Calculated properties

Within mBEEF, Ba₂O₅W [Pnma, no. 62] (remark: doubtful: it includes the strain energy of another functional's geometry) is found to have an energy of formation of -2.93 eV per atom.
Within DFT-LDA, AgLaOSe [P4/nmm, no. 129] (remark: doubtful: it includes the strain energy of another functional's geometry) is found to have an energy of formation of -2.14 eV per atom.
Ta4W2Mo3 [P-3m1] was studied in DFT (PBEsol), where its energy of formation equals -0.15 eV per atom.
Within rVV10, HfVS2Se2 [Pm] is found to have an energy of formation of -1.10 eV per atom.
Within r2SCAN meta-GGA, AuBa₂Cu₃P₈ [C2, no. 5] is found to have an energy of formation of -0.43 eV per atom.
Within SOGGA, ScZrSi [P4/nmm] (remark: doubtful: it includes the strain energy of another functional's geometry) is found to have an energy of formation of -0.68 eV per atom.
Within DFT (PBEsol), AgCu₃Ti₂ [P3m1, no. 156] is found to have an energy of formation of 0.11 eV per atom.
GeInLa₃ [Fmmm, no. 69] was studied in HSE06 hybrid DFT (remark: doubtful: it includes the strain energy of another functional's geometry), where its energy of formation equals -0.67 eV per atom.
AgMg₅Zn₂ [I4/mcm, no. 140] was studied in DFT (PBEsol), where its energy of formation equals -0.09 eV per atom.
Within rev-vdW-DF2, Bi₃Sb₄ScSe₆Te₆ [Pm, no. 6] is found to have an energy of formation of -0.40 eV per atom.
Br₄ITl₅ [I4/mmm, no. 139] was studied in BEEF-vdW (remark: doubtful: it includes the strain energy of another functional's geometry), where its energy of formation equals -1.02 eV per atom.
Within r2SCAN+SOC, As₂Ba₃Ca₃P₄ [P6̄2m, no. 189] is found to have an energy of formation of -1.25 eV per atom.